Simulation summary

## tetragonal FeNb2 [I4/mmm]
DFT-r2SCAN results
cell volume per atom: 16 A^3/atom

## Mg2Pt2AlGa [P-3m1], 2 + 2 superlattice
DFT-r2SCAN results
cell volume per atom: 16 A^3/atom

## orthorhombic BiSc3SeS [Pmmm], 1 + 1 superlattice
SevenNet-l3i5 (machine-learned potential) results
cell volume per atom: 22 A^3/atom

## orthorhombic ordered Hf0.5Ti0.5Nb2 [Amm2], 1 + 1 superlattice
HISS results
cell volume per atom: 19 A^3/atom